Calculated properties

| Crystal | Space group | Method | Remark | Hole eff. mass (directional harmonic avg.) [m₀] |
|---|---|---|---|---|
| Cd3 Mg2 Se2 Te3 | R3m | r2SCAN+D3(BJ) | - | 0.370 |
| HgCd5S3Se3 | P3m1 | WC | - | 0.168 |
| Li2 Na2 O4 Zr1 | C2/m | TASK | doubtful | 1.668 |
| C7 Si4 Zr3 | R3m | r2SCAN+rVV10+SOC | - | 1.618 |
| Al2 N7 Sc2 Y3 | I4/mmm | r²SCAN | - | 0.373 |
| Br4 Cl2 K2 Ti1 | I4/mmm | optB88-vdW | doubtful | 1.017 |
| Ba3 Be1 N2 Se1 | P4/mmm | LAK | - | 0.870 |
| As4 Be1 Si2 Zn1 | I-4 | TASK | - | 0.236 |